Computed values

* cubic ordered Ga0.75Al0.25P [P-43m], K substitutional on Al, atomically ordered alloy: HSE06 hybrid DFT transition level above valence band (-1/-2) 1.24 eV, transition level below conduction band (-1/-2) 1.05 eV
* orthorhombic YF3, Br substitutional on F, occupying the 4c position, with site-to-neighbor distances to 3 Y and 8 F averaging 2.63 Å: HSE06 hybrid DFT (remark: a charge may not be stable; the host's gap may be too narrow) transition level above valence band (+2/+1) 2.46 eV, transition level below conduction band (+2/+1) 7.77 eV, transition level above valence band (+1/0) 2.62 eV, transition level below conduction band (+1/0) 7.61 eV
* bixbyite In2O3 [Ia-3], Sn on In's site next to a vacancy of In, on the In site with 6 O neighbours at a mean 2.18 Å and the In site with 6 O neighbours at a mean 2.19 Å, net spin 1 μB at charge +1 and 0 μB at charge 0: r2SCAN meta-GGA (remark: one charge is never the lowest (negative U); this method missed its lab check) transition level above valence band (+1/0) 1.07 eV, transition level below conduction band (+1/0) 0.60 eV
* rhombohedral Pb2ZrTiO6 [R3m], Ag substitutional on Pb, 3a site, CN = 9 (O), d_avg = 2.77 Å: r²SCAN with HSE06 band edges + a polaron self-interaction correction (remark: less sure for a partly filled d or f shell; a charge may not be stable; the host's gap is unsure; this method missed its lab check) transition level above valence band (+1/0) 0.71 eV, transition level below conduction band (+1/0) 3.17 eV, transition level above valence band (0/-1) 0.83 eV, transition level below conduction band (0/-1) 3.05 eV
* wurtzite AlN [P63mc], C on N's site next to Zr on Al's site, in its lowest form at each charge: DD-r²SCAN (remark: not checked against measurements) transition level above valence band (+1/0) 1.69 eV, pressure coefficient of the transition level's height above the valence band (+1/0) 2 meV/GPa, pressure coefficient of the transition level's depth below the conduction band (+1/0) 42 meV/GPa
* Si, pair made of C at a substitutional site and Sb at a substitutional site, total magnetization (μB): 1 for q = 0, 0 for q = -1: DD-r²SCAN transition level above valence band (0/-1) 1.09 eV, transition level below conduction band (0/-1) 0.06 eV
* Al_i in amorphous Hf2Si2O5N2, most stable site in each amorphous cell, cell-averaged: r2SCAN meta-GGA (remark: not checked against measurements; a learned potential made the glass; charge or spin leaves the guest in some cells; a charge between them is left out, as it didn't stay on the guest) transition level above valence band (+3/+1) 2.12 eV
* CO on S's site in free-standing monolayer 1T-HfS2: rev-vdW-DF2 (remark: such values missed their lab check) transition level above valence band (-1/-2) 1.04 eV, transition level below conduction band (-1/-2) 0.18 eV, transition level relative to the vacuum level (-1/-2) -5.48 eV
* antiferrodistortive SrTiO3, missing Ti atom, spin magnetic moments of 1 and 0 μB in charge states -1 and -2, respectively, metastable in charge state -1: HISS (remark: one charge is never the lowest (negative U); depends on the cell's size; the host itself traps this carrier about as well; may include a distortion of the host itself; this method missed its lab check) transition level above valence band (-1/-2) 0.95 eV, transition level below conduction band (-1/-2) 3.11 eV
* corundum (Al2O3), pair made of a Si substitutional on Al and H at an interstitial site, spin magnetic moments of 1 and 0 μB in charge states +1 and 0, respectively, metastable in charge state +1: HSE06 hybrid DFT (remark: one charge is never the lowest (negative U)) transition level above valence band (+1/0) 4.08 eV, transition level below conduction band (+1/0) 4.04 eV
* rhombohedral Bi2Te3, Ta at an interstitial site: DD-RSH-CAM (remark: a lower state may be missing; spin-orbit coupling matters here, and is left out; less sure for a partly filled d or f shell; a charge may not be stable; this method missed its lab check) transition level above valence band (+4/+3) 0.13 eV, transition level below conduction band (+4/+3) 0.56 eV, transition level above valence band (+3/+2) 0.45 eV, transition level below conduction band (+3/+2) 0.24 eV, transition level above valence band (+2/+1) 0.68 eV, transition level below conduction band (+2/+1) 0.02 eV
* rhombohedral LaAlO3 [R-3c], B on O's site: DD-RSH-CAM (remark: r2SCAN misplaces the host's 4f levels; an unsure finite-size correction; the host's gap may be too wide) transition level above valence band (+5/+3) 3.76 eV, transition level below conduction band (+5/+3) 2.65 eV